Q: What does r2SCAN give for TiMg2ON2 (P-3m1)?
A: The calculated bandgap is 1.07 eV.

Q: What does HSE06 give for MgBaNaGeN3 (C2/m)?
A: The calculated bandgap is 2.87 eV.

Task: estimate the HSE06 result for wurtzite ZnO (P63mc).
Answer: calculated bandgap 2.53 eV
In experiments on it, the band gap is 3.2 eV (300 K).

Q: What does HSE06 give for Ca2SnTeO7 (Imma)?
A: The calculated bandgap is 4.03 eV.

Task: estimate the HSE06 result for Pd3ZnO7 (P-1).
Answer: calculated bandgap 2.39 eV

Q: What does HSEsol give for MgBe4Te5 (I-4)?
A: The calculated bandgap is 2.69 eV.

Task: estimate the HSE06 result for BeAl2GeN4 (I-42m).
Answer: calculated bandgap 4.52 eV

Q: What does HSE06 give for ordered Mg0.5Zn0.5Se (R3m)?
A: The calculated bandgap is 2.67 eV.